DFT results

crystal; space group; case; method; remark; result
Ba3Be3AsP2H3; R3; -; SevenNet-l3i5 (machine-learned potential); -; formation energy -0.66 eV/atom
Ca2H3Br; P-3m1; neutral Ca vacancy, periodic cell with 54 atoms; HSE06; doubtful: the cell, or its vacuum, may be too small for this result; "calculated maximum bandgap in the neighbourhood of the Fermi energy 3.732 eV; calculated E_gap (HOMO-LUMO) 3.732 eV"
Sc-Au-Ga compound Sc3Au2Ga4; C2/m; Zn dopant on a Ga site (next to 1 Au and 2 Ga), 1 out of 16; r²SCAN; -; "a 10.11 angstrom; lattice constant b 4.369 angstrom; c-axis length 8.161 angstrom; average bond length at the dopant site (3 nearest neighbors) 2.522 angstrom; relative change in volume per atom -0.141 %"
Ba2Ga3Si (barium gallium silicide); Fmmm; neutral Ga vacancy (site 1 of 2), periodic cell with 24 atoms; PBEsol; -; electronic density of states near the Fermi level (within about 0.4 eV) 0.595 states/eV per atom
MgHg2Te3 (magnesium mercury telluride); P3m1; P dopant on a Te site (site 3 of 6), 1 out of 18; r²SCAN; -; ΔE_sub 1.32 eV
(11-20)-oriented NaYSSe surface; R3m; film thickness 6.0 Å; HISS; -; calculated direct band gap 2.850 eV
In2AlAsSb2; I-4m2; (100) surface, 8.8 Å film; r2SCAN+rVV10; -; calculated bandgap 1.01 eV
Cr-Ir-Ga compound CrIrGa2; Fm-3m; Rh dopant on an Ir site, 1 out of 8; SCAN+rVV10; doubtful: it includes the strain energy of another functional's geometry; ΔE_sub -0.26 eV
Y-Co-Zn compound YCo2Zn; R3m; -; r²SCAN; -; "electronic density of states near the Fermi level (within about 0.4 eV) 0.492 states/eV per atom; DOS spin polarization near E_F 3.56 %; largest on-site spin moment 1.766 μ_B"
Ge5S6; C2/m; -; PET-OMat-S (machine-learned potential); -; bulk modulus 36 GPa
ZrCrAlC (zirconium chromium aluminum carbide); P-6m2; -; BLYP; -; "electronic density of states near the Fermi level (within about 0.2 eV) 0.672 states/eV per atom; DOS spin polarization near E_F 35.67 %; largest on-site spin moment 1.478 μ_B"
LaMnF5 (lanthanum manganese fluoride); C2/c; Sc dopant on a La site, 1 out of 4; BEEF-vdW; not the ground state; "cell spin magnetic moment 20 μ_B; largest on-site spin moment 4.597 μ_B"